| formula | symmetry | system | functional | remark | result |
|---|---|---|---|---|---|
| Ca2La4As3N2 | I4/mmm | neutral As vacancy (VAs) (8-fold site), 33-atom cell | HSE06 hybrid DFT | - | density of states within about 0.4 eV of the Fermi level 0.225 states/eV per atom |
| Y2IrIn (110) surface | P4/mmm | 12.1 Å film | HSE06 hybrid DFT | doubtful | density of states within about 0.2 eV of the Fermi level 0.486 states/eV per atom |